Simulation summary

HSE06 hybrid DFT gives manganese bismuth selenide (Bi2MnSe4) (space group C2/m) a calculated smallest direct gap of 1.80 eV and a calculated E_g (with SOC) of 1.08 eV.
HSE06 hybrid DFT predicts that silver(I) sulfide (Ag2S) (space group Cmcm) has a calculated smallest direct gap of 2.26 eV. In experiments on Ag2S (α, P21/c), the band gap is 0.9 eV (bulk, approximate value).